Q: What does GGA-PBEsol give for La₂OSe₂(110) surface [Cmc2₁] (4.0 Å film)?
A: The surface energy σ is 0.7 J/m².

Task: estimate the GGA-PBEsol result for substitutional Ti on the Te site (site 4 of 5) in Ga₇Te₁₀ [R32] (1 in 20).
Answer: theoretical E_LUMO − E_HOMO 0.085 eV

Q: What does HSEsol give for Pd substituting for Ir in D019 WIr3 [P63/mmc] (1 in 18)?
A: The density of states within about 0.4 eV of the Fermi energy is 0.436 states/eV per atom.

Q: What does SG4 give for substitutional Sb on the Ge site in BaAu₃Ge [C2/m] (1 in 6) (remark: doubtful: it includes the strain energy of another functional's geometry)?
A: The substitution energy E_sub is 0.2 eV.

Task: estimate the HSE result for CoNi₃(101̄0) surface [R3̄m] (4.9 Å film) (remark: doubtful: it includes the strain energy of another functional's geometry).
Answer: surface energy σ 1.7 J/m²

Q: What does PET-OMAD-S (machine-learned potential) give for GeSi₃C₃Sn [P3m1]?
A: The compression modulus is 138 GPa.

Q: What does HISS give for KSrNb₂O₆F [Immm]?
A: The theoretical largest E_g near the Fermi energy is 4.195 eV and the theoretical E_LUMO − E_HOMO is 4.195 eV.

Task: estimate the HSE result for substitutional Sb on the Te site in Mg₂Cd₂S₃Te [P3m1] (1 in 4).
Answer: theoretical largest E_g near the Fermi energy 0.362 eV and theoretical E_LUMO − E_HOMO 0.000 eV

Q: What does GGA-PBEsol give for Li₂CaMgBr₆ [R3]?
A: The hole effective mass (harmonic mean over directions) is 0.920 m_0.

Task: estimate the r2SCAN-L result for V2RhC [P63/mmc].
Answer: density of states within about 0.4 eV of the Fermi energy 0.773 states/eV per atom

Task: estimate the HSE12s result for diamond cubic Sn.
Answer: density of states within about 0.4 eV of the Fermi energy 0.030 states/eV per atom

Q: What does r²SCAN give for a neutral vacant Se site (site 1 of 2) in Pb₃SSe₂ [P2₁/m] (24-atom cell)?
A: The mean radial shift ⟨Δr⟩ of the defect's first neighbours (negative if inward) is -0.106 angstrom and the max. displacement of host atoms is 0.307 angstrom.

Q: What does HSE give for substitutional W on the Mo site in Chevrel-phase SrMo₆Se₈ (1 in 12) (remark: doubtful: it includes the strain energy of another functional's geometry)?
A: The substitution energy E_sub is 0.4 eV.

Task: estimate the WC result for substitutional Li on the Ta site in KTaO₃ [Pm3̄m] (1 in 8).
Answer: net spin magnetization integrated over the cell 3.993 μ_B and maximum spin magnetic moment on a single atom 0.391 μ_B

Task: estimate the r2SCAN+D3(BJ) result for substitutional Cd on the Al site (site 2 of 2) in D022 NbAl₃ [I4/mmm] (1 in 27).
Answer: density of states within about 0.4 eV of the Fermi energy 0.208 states/eV per atom

Q: What does GGA-PBEsol give for PdNiCu(110) surface [I4mm] (5.6 Å film)?
A: The surface energy σ is 2.1 J/m².